Simulation summary

Within r2SCAN+D3(BJ), Bi2Eu3S4F4 in I4/mmm is found to have an electronic DOS in a window of about ±0.4 eV centered on the Fermi energy of 1.226 states/eV per atom, a spin polarization P close to the Fermi level of 89.95 % and a largest local spin magnetic moment μ_spin of 6.705 μB.

Al2AgZr2 (100) in P4/mbm (film 13.2 angstroms in thickness) was studied in HSE06 (remark: doubtful: it includes the strain energy of another functional's geometry), where its E_surf equals 1.92 J m-2.

Within HSE06, a neutral Se vacancy (site 6 of 6) in MgCdSe2 in P3m1 (48-atom cell) is found to have a calculated maximum bandgap in the neighbourhood of the Fermi energy of 1.297 eV and a calculated occupied-unoccupied gap of 1.297 eV.

Within HSE06, Bi2Cs4O5 in Cm is found to have a volume of 29.1 Å3/atom.

Within r2SCAN, a neutral Au vacancy defect in AgAuPdLa in R3m (32-atom supercell) is found to have an average outward relaxation of the first-neighbor shell around the defect of -0.024 Å and a largest displacement magnitude among host-lattice atoms of 0.175 Å.

A (11-20) surface slab of AlInSc (thickness of about 14 Å, with substitution of the outermost Al by Cd) was studied in N12, where its electronic DOS in a window of about ±0.2 eV centered on the Fermi energy equals 0.636 states/eV per atom.

Zn2AuPd8 (100) in C2/m (film 13.1 angstroms in thickness) was studied in HISS (remark: doubtful: it includes the strain energy of another functional's geometry), where its E_surf equals 1.56 J m-2.

Within r2SCAN+D3(BJ), InCaF6 (001) in Fm-3m (film 8.6 angstroms in thickness) is found to have an electronic DOS in a window of about ±0.2 eV centered on the Fermi energy of 2.335 states/eV per atom.

As substituting for P in V3P in Pm-3n (1 of 8 replaced) was studied in GAM (remark: doubtful: it includes the strain energy of another functional's geometry), where its energy of substitution equals 1.07 eV.

TlSe-type GaInSe2 was studied in LDA (remark: doubtful: it includes the strain energy of another functional's geometry), where its formation enthalpy equals -0.43 eV/atom.

Within BEEF-vdW, a sheet of VSn3SSe7 in Cm (2 layers) is found to have a net magnetization of 0.05 μ_B/atom.

A neutral Fe interstitial in FeRaTeO6 in P312 (27-atom supercell) was studied in SOGGA11, where its calculated occupied-unoccupied gap equals 0.000 eV.

ZnSc2N (001) in Cmcm (film 8.8 angstroms in thickness) was studied in HSE06 (remark: doubtful: it includes the strain energy of another functional's geometry), where its E_surf equals 1.43 J m-2.

VMnCoSi in F-43m was studied in vdW-DF (remark: doubtful: it includes the strain energy of another functional's geometry), where its formation enthalpy equals -0.30 eV/atom.

A neutral Al vacancy defect (site 2 of 4) in Al4Ga2P3As3 in Pmm2 (24-atom supercell) was studied in SG4, where its calculated maximum bandgap in the neighbourhood of the Fermi energy equals 1.014 eV and its calculated occupied-unoccupied gap equals 0.000 eV.

Within r2SCAN, the (11-20) surface of PtAu3 in R-3m (5.7 Å film) is found to have an E_surf of 1.36 J m-2.